* CuGaSi2 [Cmmm, No. 65]: r2SCAN formation energy from the elements -0.01 eV atom⁻¹
* Mg3Hf5B8 [P-6m2]: r2SCAN formation energy from the elements -0.79 eV atom⁻¹
* SrCu2Ni2F12 [Pn-3, No. 201]: r2SCAN+U formation energy from the elements -2.35 eV atom⁻¹
* Mg2FeReO6 [R3]: r2SCAN+U formation energy from the elements -2.24 eV atom⁻¹